Simulation summary

According to r2SCAN meta-GGA, ZrTi$_2$AlB (space group P4/mmm) has a lowest optical phonon at the zone centre (negative if imaginary) of 166.7 cm⁻¹. According to PET-OMAD-S (machine-learned potential), Na$_2$MgHfTe$_4$ (space group P2/m) has a bulk modulus of 31 GPa. According to HSE06 hybrid DFT, Mo$_2$BP (space group P6$_3$/mmc) (at the lattice parameters of Ta$_2$BP) has a density of states within about 0.2 eV of the Fermi level of 0.522 states/eV per atom. At the DFT-LDA level, AlTe (space group C2/m) shows a volume of 24.0 Å³/atom. According to EV93, CaMgSe2 (space group R-3m) has a mean electronic relative permittivity of 5.723, a long-wavelength refractive index (mean over directions) of 2.392 and a birefringence (extraordinary less ordinary index) of 0.010. According to HSE06 hybrid DFT, In$_4$BPAs$_4$ (space group Imm2) (remark: doubtful) has a computed band gap of 0.23 eV. At the DFT-LDA level, Zr$_2$W$_3$N$_5$ (space group P-6m2) shows a density of states within about 0.2 eV of the Fermi level of 0.295 states/eV per atom. At the HSE06 hybrid DFT level, In$_2$GaAlN$_4$ (space group P-42m) ((001) plane strained biaxially by -3%) shows a computed smallest direct gap of 1.941 eV. According to BEEF-vdW, WTi$_3$C$_4$ (space group P-6m2) has a formation energy of -0.14 eV/atom. According to DFT (PBEsol), Ga4Al3N3Sb4 (space group R3m) has a formation energy of 0.07 eV/atom. At the HSE06+D3(BJ) level, Cu$_2$Bi$_2$O$_2$SSe (space group P4mm) (uniaxial [001] strain of +2.4%) shows a lowest optical phonon at the zone centre (negative if imaginary) of 56.49 cm⁻¹. According to SCAN, L12 PtPd$_3$ ((001) plane strained biaxially by -2%) has a density of states within about 0.2 eV of the Fermi level of 1.675 states/eV per atom, an energy relative to the unstrained cell of 6.616 meV/atom and a mean in-plane stress, positive in tension of -4.358 GPa. At the PBEsol+SOC level, MgPd$_3$Cu$_2$ (space group P-3m1) shows a computed band gap of 0.00 eV. According to HSE06 hybrid DFT, Cs$_2$RbAsF$_6$ (space group Fm-3m) has a computed smallest direct gap of 5.861 eV. At the r2SCAN meta-GGA level, TlCdInI$_5$Br (space group P1) shows an electron effective mass of 0.79 m_e. At the SG4 level, SrMgCuSi$_2$ (space group I-4m2) (at the lattice parameters of SrMgAuSi$_2$) shows a density of states within about 0.2 eV of the Fermi level of 0.237 states/eV per atom.